Calculations on a surface Hf atom (bonded to 6 O, and to N of the adsorbate; 1.7 Å below the adsorbate-free surface's top heavy atom; one of 2 alike) beside intact adsorbed Hf(NMe2)4 on hydroxylated (-111) face of monoclinic-phase HfO2 bearing 2.3 terminal and 2.3 bridging OH groups per square nanometer (coverage 0.76 per nm²) with HSE06 ΔSCF on r2SCAN+rVV10 geometries (remark: its lab check passed, but had no case like this; at best metastable, as a reacted form is lower; less sure for a transition metal in a compound) yield a XPS chemical shift of Hf 4f7/2 from the substrate component of -0.02 eV.